Calculated properties

| formula | symmetry | system | method | remark | result |
|---|---|---|---|---|---|
| Zn₂SnSiO₆ | R3 | - | GW (G₀W₀@PBE) | - | computed E_gap 4.26 eV |
| Cs₂InBiCl₆ | P4/mmm | - | PBEsol | - | formation enthalpy -1.39 eV atom⁻¹ |
| In₄GaP₂Sb₃ | R3m | [0001] axis strained uniaxially by +1.6% | PET-OMat-S (machine-learned potential) | - | E_strain 1.797 meV/atom; applied uniaxial stress (σ > 0 for tension) 1.172 GPa |
| ZrTiSi₄ | Amm2 | - | PBEsol | - | length of lattice vector a 3.608 angstrom; b lattice parameter 3.594 angstrom; cell length c 14.01 angstrom; D_calc 4.596 g cm⁻³; mean nearest-neighbor separation 2.528 angstrom |
| Zn₃S₂Se | P3m1 | at a pressure of 6 GPa | rSCAN | - | orientationally averaged effective hole mass (harmonic average) 0.369 mₑ |
| CuGaTe₂ | P4/mmm | - | PBEsol | - | density of states within about 0.2 eV of the Fermi energy 0.454 states/eV per atom; ⟨vF⟩ 7.790 10⁵ m/s |
| Hg3S2Te | C2 | P1 order with 13% unlike pairs | MACE-MPA-0+D3(BJ) (machine-learned potential) | - | formation enthalpy -0.16 eV atom⁻¹ |
| Ga₃Al₄As₇ | R3m | R3m configuration, 14% heteroatomic pairs | PBE | - | D_calc 4.225 g cm⁻³; mean nearest-neighbor separation 2.483 angstrom; length of lattice vector a 4.059 angstrom; cell length c 69.54 angstrom |
| Hf₂TiCrN₄ | P2/m | - | PET-OMat-S (machine-learned potential) | - | formation enthalpy -1.43 eV atom⁻¹ |
| MnP-type NiSi | Pnma | -1.6% (001) biaxial strain | PBEsol | - | largest Si–ligand distance in the first coordination shell 2.616 angstrom; (001) out-of-plane strain 1.843 % |
| Sn₃PO₄F₃ | R3 | (0001)-plane biaxial strain: +1%, cell clamped out of plane | LDA | doubtful | electron effective mass 0.91 mₑ |
| IrRhNiAl3 | P3m1 | - | SevenNet-0 (machine-learned potential) | - | lowest Γ-point phonon frequency excluding acoustic modes (imaginary reported as negative) 91.31 1/cm |
| CdPbSSe | P3m1 | on the lattice of CdHgSSe | PBE | - | mean nearest-neighbor separation 2.546 angstrom; average of the 4 shortest interatomic distances from the Pb site 2.740 angstrom |
| MgCoO₂ | P3m1 | - | SevenNet-0 (machine-learned potential) | - | shear modulus (VRH average) 30.49 GPa; Hill Young's modulus EH 84.21 GPa; elastic stiffness c11 162.1 GPa; elastic stiffness c12 101.5 GPa; elastic stiffness c13 91.93 GPa; elastic stiffness c33 167.3 GPa |
| Cs₅Sr₂Bi₃ | I4/mmm | - | PET-OMat-S (machine-learned potential) | - | elastic stiffness c44 6.21 GPa; Poisson's ratio from the Hill-averaged bulk and shear moduli 0.264; longitudinal wave velocity of the polycrystalline aggregate 2.159 km/s; vt (polycrystal) 1.223 km/s; elastic Debye temperature θD 107.8 K |
| fluorite-type CoSi₂ | - | under +4.5% shear between [110] and [001] | GFN1-xTB (tight binding) | - | E_strain 4.935 meV/atom; tangential stress 2.476 GPa |